Calculations on NaGe2MoO6 (C2/c) with r2SCAN+rVV10 yield a density ρ of 4.93 g/cm3 and a cohesion energy of 5.12 eV/atom. With r2SCAN, we obtain for MgZrNb2N4 (Pmma) a density ρ of 6.89 g/cm3, a cohesion energy of 6.49 eV/atom and a density of states at the Fermi energy of 0.01 per eV per atom. With r2SCAN, we obtain for EuIr3P (I4mm) a density ρ of 14.90 g/cm3, a formation energy ΔE_cp relative to the most competing phases of 40 meV/atom, a cohesion energy of 6.08 eV/atom and a density of states at the Fermi energy of 0.78 per eV per atom. Calculations on CeRe4B4 (P42/n) with r2SCAN yield a density ρ of 13.20 g/cm3, a formation energy ΔE_cp relative to the most competing phases of 51 meV/atom, a cohesion energy of 6.93 eV/atom and a density of states at the Fermi energy of 0.90 per eV per atom. Calculations on NdZrAs (P4/nmm) with r2SCAN yield a density ρ of 7.17 g/cm3, a formation energy ΔE_cp relative to the most competing phases of 60 meV/atom and a density of states at the Fermi energy of 0.53 per eV per atom. With r2SCAN+rVV10, we obtain for H2Si2O3 (R-3) a density ρ of 2.09 g/cm3, a formation energy ΔE_cp relative to the most competing phases of 35 meV/atom and a cohesion energy of 5.20 eV/atom. Measurements on H2Si2O3 (R-3) find a density of 1.88 g/cm³ (293 K). With r2SCAN, we obtain for NaYTe2 (R3m) a density ρ of 4.68 g/cm3 and a cohesion energy of 3.99 eV/atom. With r2SCAN, we obtain for W3Re4B3 (P63mc) a density ρ of 18.00 g/cm3, a cohesion energy of 7.51 eV/atom and a density of states at the Fermi energy of 0.55 per eV per atom. With PBE, we obtain for InF3 (Fd-3m) a density ρ of 3.20 g/cm3, a formation energy ΔE_cp relative to the most competing phases of 9 meV/atom and a cohesion energy of 3.93 eV/atom. Measurements on InF3 (R-3c) find a cohesive energy of 4.31 eV per atom (heats of formation). Measurements on InF3 (hexagonal, R-3c) find a density of 4.39 g/cm³ (298 K). With r2SCAN+rVV10, we obtain for Hg2GeSe4 (I-4) a density ρ of 7.10 g/cm3, a formation energy ΔE_cp relative to the most competing phases of -13 meV/atom and a cohesion energy of 2.62 eV/atom. When it is measured, the density is 7.179 g/cm³ (tetragonal, low-temperature modification, calculated from X-ray cell). With r2SCAN+rVV10, we obtain for Sn2C8(P2O7) (P1) a density ρ of 3.06 g/cm3, a formation energy ΔE_cp relative to the most competing phases of 39 meV/atom, a cohesion energy of 6.21 eV/atom and a density of states at the Fermi energy of 0.01 per eV per atom. With r2SCAN, we obtain for Li2OsIr3 (P63/mmc) a density ρ of 15.67 g/cm3, a cohesion energy of 5.50 eV/atom and a density of states at the Fermi energy of 0.92 per eV per atom.